According to r2SCAN, a Zn atom (neighbours O at 1.93, 1.97, 2.05 and 2.11 Å; H at 1.73 Å; nearest metal In at 3.16 Å; 1.73 Å from the defect) at interstitial H (charge 0; as H on metal; nearest metals Zn at 1.7 Å, Zn at 2.7 Å, Zn at 2.8 Å, Ga at 2.9 Å and Zn at 3.0 Å) in amorphous InGaZnO4 (remark: a learned potential made the glass; the isotropic part lacks core polarization; this form is never the stable one in HSE06) has an isotropic HFCC of ⁶⁷Zn of -4.2 MHz, a principal ⁶⁷Zn hyperfine coupling constant of smallest magnitude of -7.3 MHz, an intermediate-magnitude principal component of the zinc-67 hyperfine interaction of 17.6 MHz and a ⁶⁷Zn hyperfine coupling Azz (largest-magnitude principal value) of -22.7 MHz. At the rev-vdW-DF2 level, ZnCl2 adsorbed on Rh(111) (remark: some starts fell apart, so it may be short-lived) shows a change in zero-point vibrational energy (ZPVE) upon adsorption of 0.01 eV, an adsorbate net charge from Bader charge analysis of -0.13 e, a ΔΦ_ads at an area of 1.01 nm² per adsorbate of -0.04 eV and a top harmonic vibrational frequency of the adsorbed species of 303 1/cm. At the DD-PBE0 on HSE06 geometries level, a P dopant on an O site in alpha-quartz SiO₂ [P3₂21, #154] (charge +1, spin 1, about C1 symmetry, nucleus: Si with 3 O at 1.58 to 1.60 Å and 1 P at 2.21 Å, 2.21 Å from the atom with the most spin) (remark: the ground state is unsure; the isotropic part lacks core polarization) shows an isotropic part of the ²⁹Si hyperfine tensor of -5.62 MHz and a ²⁹Si anisotropic hyperfine parameter b (with A∥ = a + 2b) of -2.07 MHz. According to RPBE//rev-vdW-DF2, IrH(PF₃)₄* + H* → Ir(PF₃)₄* + H₂* on IrAl(110) (Al/Ir termination) (remark: only an estimate, as no saddle converged) has an ETS − EIS, with the reactants adsorbed separately as the initial state of 2.72 eV. According to HSE06, a substitutional Zn dopant complexed with a Cu interstitial in Si (charge 0, spin 1/2, about Cs symmetry, nucleus: Cu with 1 Zn at 2.32 Å and 7 Si at 2.52 to 2.89 Å, part of the defect, 2.53 Å from the atom with the most spin) (remark: transition-metal guests' couplings missed their lab check; much of the isotropic part may be the PAW potential's error; the orbital term is left out, and may be large) has a ⁶³Cu principal hyperfine coupling constant (smallest in magnitude) of -59.7 MHz, an intermediate-magnitude principal value of the ⁶³Cu hyperfine tensor of -83.1 MHz, a principal value of A(⁶³Cu) with the largest magnitude of -143 MHz and a core-electron part A1c of the ⁶³Cu contact hyperfine coupling of -11.6 MHz. At the optB88-vdW//rev-vdW-DF2 level, Ru(cyclo[CH2CHCHCHCHCH])(CO)3 adsorbed on Al-terminated RuAl(100) (remark: the same calculation in rev-vdW-DF2 missed its lab check; some starts fell apart, so it may be short-lived) shows a formation energy referenced to solid Ru and gas-phase CH₄, H₂O and H₂ of 10.01 eV. According to RPBE, the Ru monomer on Cu(111) with a quarter of the first-layer atoms replaced by Bi (remark: the same calculation in r2SCAN+rVV10 missed its lab check on metal adatoms; the adatom is metastable, as it's lower once it enters or rearranges the surface; functionals disagree on its spin; the added element's arrangement is assumed) has an adsorption energy relative to the free atom (negative = bound) of -3.259 eV. At the r2SCAN level, the intrinsic stacking fault on (111) in GaSb [F-43m] (with 2×10²⁰ free holes per cm³) (remark: not checked against measurements) shows a fault energy per unit area of 47.6 mJ/m².